DFT results

Compound  Symmetry  Functional  Remark  Result
CaZrPI  R3m  MACE-MPA-0 (machine-learned potential)  -  isotropic shear modulus μ (Hill approximation) 25.00 GPa; VRH Young's modulus 62.80 GPa; stiffness matrix element C11 79.97 GPa; stiffness matrix element C12 16.40 GPa; stiffness matrix element C13 29.28 GPa; stiffness matrix element C33 76.67 GPa
RuIr2Si2  P-3m1  PET-OMat-S (machine-learned potential)  -  isotropic shear modulus μ (Hill approximation) 83.49 GPa; VRH Young's modulus 222.9 GPa; stiffness matrix element C11 352.1 GPa; stiffness matrix element C12 162.2 GPa; stiffness matrix element C13 186.3 GPa; stiffness matrix element C33 266.9 GPa
MgZrIrRh  P-42m  MACE-MPA-0 (machine-learned potential)  -  isotropic shear modulus μ (Hill approximation) 53.38 GPa; VRH Young's modulus 143.2 GPa; stiffness matrix element C11 187.2 GPa; stiffness matrix element C12 143.5 GPa; stiffness matrix element C13 118.8 GPa; stiffness matrix element C33 219.9 GPa
Co$_{2}$Cu$_{2}$Al$_{3}$  I4mm  PET-OMat-S (machine-learned potential)  -  isotropic shear modulus μ (Hill approximation) 58.42 GPa; VRH Young's modulus 154.5 GPa; stiffness matrix element C11 183.3 GPa; stiffness matrix element C12 122.7 GPa; stiffness matrix element C13 133.4 GPa; stiffness matrix element C33 160.1 GPa
PbAl$_{2}$HfO$_{6}$  Amm2  SevenNet-l3i5 (machine-learned potential)  -  isotropic shear modulus μ (Hill approximation) 67.69 GPa; VRH Young's modulus 174.9 GPa; Poisson's ratio from the Hill-averaged bulk and shear moduli 0.292; polycrystalline longitudinal elastic wave velocity v$_{l}$ 5.457 km/s; transverse sound velocity v$_{t}$ of the polycrystalline aggregate 2.958 km/s; Debye temperature from elastic constants 435.4 K
Ga$_{5}$NPAs$_{3}$  Cm  PET-OMat-S+D3(BJ) (machine-learned potential)  -  isotropic shear modulus μ (Hill approximation) 49.51 GPa; VRH Young's modulus 123.1 GPa; Poisson's ratio from the Hill-averaged bulk and shear moduli 0.243; hardness (Vickers, empirical estimate) 7.476 GPa; polycrystalline longitudinal elastic wave velocity v$_{l}$ 5.276 km/s; transverse sound velocity v$_{t}$ of the polycrystalline aggregate 3.073 km/s
TiPdGe  P-6m2  PET-OMat-S (machine-learned potential)  -  isotropic shear modulus μ (Hill approximation) 58.03 GPa; VRH Young's modulus 152.9 GPa; E − E(Pnma) 72.34 meV per atom; Poisson's ratio from the Hill-averaged bulk and shear moduli 0.317; polycrystalline longitudinal elastic wave velocity v$_{l}$ 5.195 km/s; transverse sound velocity v$_{t}$ of the polycrystalline aggregate 2.687 km/s
barium iron tantalate  P4/mmm  MACE-MPA-0 (machine-learned potential)  not the ground state  isotropic shear modulus μ (Hill approximation) 80.89 GPa; VRH Young's modulus 203.8 GPa; stiffness matrix element C11 272.0 GPa; stiffness matrix element C12 95.58 GPa; stiffness matrix element C13 92.92 GPa; stiffness matrix element C33 185.9 GPa